{"formula": "Ti2VPd8", "sg": "C2/m", "xc": "SevenNet-0 (machine-learned potential)", "remark": "doubtful: it relaxed to a cell whose proportions differ from the given one's by over 8%", "G_Hill [GPa]": 28.75, "polycrystalline Young's modulus (Hill) [GPa]": 81.40, "Poisson's ratio (Hill)": 0.415, "polycrystalline P-wave velocity [km s⁻¹]": 4.483, "polycrystalline transverse sound velocity [km s⁻¹]": 1.705, "θ_D from elastic constants [K]": 232.3}